DFT results

r2SCAN+D3(BJ) predicts that InGaSbAs3 (P3m1) has an electronic density of states near the Fermi level (within about 0.2 eV) of 0.152 states/eV per atom.

DFT-PBE gives cubic LuIn₃ (Pm3̄m) (remark: doubtful) an electronic density of states near the Fermi level (within about 0.2 eV) of 0.413 states/eV per atom.